Computed values

## hafnium zirconium oxide (HfZrO<sub>4</sub>) (space group No. 7), Sc<sub>Hf</sub>-C<sub>O</sub> pair, polar orthorhombic phase, Hf and Zr in alternate (001) planes, charge +2, spin 1/2, on the O site with 1 Hf and 2 Zr at a mean 2.11 Å, about C1 symmetry, nucleus: O with 1 C at 1.36 Å, 1 Sc at 2.17 Å, 1 Hf at 2.21 Å and 1 Zr at 2.60 Å, 1.36 Å from the atom with the most spin
HSE06 results
net p-electron spin within the atom's projector augmented-wave sphere: 0.081 electrons

## α-Al2O3 (space group R-3c), Ga on Al's site next to Zn on Al's site, charge 0, spin 1/2, about C1 symmetry, nucleus: O with 3 Al at 1.88 to 2.02 Å, with the most spin
HSE06 results
remark: HSE06, which gave the structure, may spread the hole too far
net p-electron spin within the atom's projector augmented-wave sphere: 0.521 electrons